Calculated properties

Ru at the Cu Σ11 (113) symmetric tilt GB with [11̄0] tilt axis (fcc), 0.85 nm² per solute atom by r2SCAN (remark: not checked against measurements) -> surface binding energy of the solute relative to a substitutional site in bulk Cu, negative for binding, at the most stable site on either fracture surface 0.02 eV